Computed values

Calculations on VCrB2 in Amm2 with HSE06 yield a calculated bandgap energy of 0.00 eV.

Calculations on ZrTeSeCl2 in Cm, monoclinic with HSE06+D3(BJ) yield a calculated bandgap energy of 0.92 eV.

With r2SCAN+rVV10, we obtain for ReCrB2 in Amm2 a calculated bandgap energy of 0.00 eV.

Calculations on CsSnH in P21/m, monoclinic with r2SCAN yield a calculated bandgap energy of 0.75 eV.

With HISS, we obtain for FeRh3Al2 in P4/mmm, tetragonal (-3% [100] uniaxial strain) a calculated bandgap energy of 0.00 eV.

With LDA, we obtain for AuGaTe2 in P1, triclinic ((001) biaxial strain, ε = +1%) a calculated bandgap energy of 0.29 eV.

With r2SCAN, we obtain for La2AgCu in Fm-3m, cubic a calculated bandgap energy of 0.00 eV.

With PBEsol+DMFT, we obtain for BiCuO4 in Cmmm, orthorhombic (biaxially strained by +1% in the (001) plane, cell otherwise fixed) a calculated bandgap energy of 0.00 eV.

With PBEsol, we obtain for Ba4BiTeSBr in I-4m2, tetragonal a calculated bandgap energy of 0.37 eV.

Calculations on Rb2TlGaSe6 in Cm, monoclinic (same cell size and shape as K2TlGaSe6) with HSE06 yield a calculated bandgap energy of 0.71 eV.

With HSE12s, we obtain for Pd3Nb2O8 in P-1, triclinic a calculated bandgap energy of 2.60 eV.

With r2SCAN+D3(BJ), we obtain for MgAgAuGeS4 in I-4, tetragonal a calculated bandgap energy of 1.22 eV.